DFT results

formula  symmetry  measured  theory  result
gallium arsenide (GaAs)  -  band gap = 1.42 eV (300 K, bulk)  HSE06@PBE  calculated band gap 1.26 eV
hexagonal ordered Sn₀.₅Si₀.₅O₂  P6̄m2  -  PBEsol  electron effective mass 0.54 electron masses